Simulation summary

formula  symmetry  system  functional  remark  d<sub>min</sub>(W–C) at peak stress (neighbor pairs of the unstrained lattice) [Å]  largest separation of initially neighbouring tungsten and carbon atoms at the highest stress reached [Å]
tungsten carbide (WC)  P-6m2  WC-type structure, under a constant hydrostatic pressure of 4 GPa, in tension along [0001], other stresses relaxed, stress and strain counted from the hydrostatic state  DFT (r2SCAN)  past the first instability in r2SCAN  2.42  2.42